| crystal | space group | case | theory | remark | result | expt. |
|---|---|---|---|---|---|---|
| MoSeTe | P63mc | sheet, 1 layer | DFT-LDA | - | formation enthalpy -0.36 eV/atom | - |
| orthorhombic GaInAl2Te3Se | Immm | - | WC | - | formation enthalpy -0.32 eV/atom | - |
| tetragonal BiYNa | I4/mmm | (100) surface, slab thickness = 4.8 Å | DFT (PBEsol) | - | EA 2.75 eV | - |
| monoclinic Ta2GeSi3 | C2 | - | DFT (PBE) | - | calculated Eg 0.00 eV | TaGe0.5Si1.5 (alloy): band gap = 0 eV (metallic, no gap) |
| rhombohedral Al2AsSb | R3m | substitutional Se impurity at the Sb site (SeSb), on 1 of 7 sublattice sites | DFT (PBEsol) | - | ΔE_sub -0.47 eV | - |
| tetragonal ThSbTe | P4/nmm | neutral Sb vacancy (VSb), vs. pure elements, 24 atoms/cell | DFT (PBEsol) | doubtful | formation energy 1.49 eV | - |
| cubic indium | Im-3m | (110) surface, slab thickness = 10.7 Å | DFT-LDA | doubtful | mean density of states in a window of roughly ±0.2 eV centred on EF 0.457 states/eV per atom | - |
| 3C-silicon carbide | - | (110) surface, hydrogen-terminated film, 13.9 Å thick | hybrid DFT (HSE06) | - | IP 5.70 eV | - |
| δ-tungsten mononitride | P-6m2 | - | DFT (PBE) | - | lattice parameter a 2.867 Å; lattice parameter c 2.914 Å; ρ_calc 15.83 g/cm³; mean distance to the closest neighbouring atom 2.205 Å; shortest interatomic distance d_min 2.205 Å | a = 2.893, c = 2.826 Å (hexagonal, WC type (Bh), possibly oxygen-containing), density = 15940 kg/m³, or 15.94 g/cm³ (hexagonal) |
| 4H-tin disulfide | - | freestanding sheet, layer count 2 | r2SCAN+D3(BJ) | - | EA 5.28 eV | SnS2 (P-3m1): electron affinity = 4.2 eV |
| defect chalcopyrite mercury indium selenide | - | substitutional Au impurity at the Hg site (AuHg), on 1 of 5 sublattice sites | DFT (PBEsol) | - | lattice parameter a 5.805 Å; lattice parameter c 11.54 Å; average bond length at the dopant site (4 nearest neighbors) 2.578 Å; ΔV_atom/V_atom -1.279 % | - |
| TiTaSi2 | - | slab model of the (010) surface, slab thickness of about 10 Å, indexed in the ordered cell, Ta atoms nearest the surface replaced with Hf | DFT (r2SCAN) | - | calculated Eg 0.00 eV | - |
| L21 InCu2La | - | substitutional Pt impurity at the Cu site (PtCu), on 1 of 16 sublattice sites | r2SCAN+SOC | - | mean density of states in a window of roughly ±0.4 eV centred on EF 0.433 states/eV per atom | - |
| cubic In4AsP3 | P-43m | - | DFT (PBE) | - | ρ_calc 4.787 g/cm³; mean distance to the closest neighbouring atom 2.597 Å; lattice parameter a 6.014 Å; average distance from P to its 4 nearest neighbors 2.590 Å | - |
| marcasite-type sodium superoxide | - | (010) surface, slab thickness = 5.6 Å | DFT (PBEsol) | - | work function Φ 4.83 eV | - |
| monoclinic Ga4PAsSb2 | Cm | - | PET-OMat-S (machine-learned potential) | - | θD from the mean sound velocity 292.9 K | - |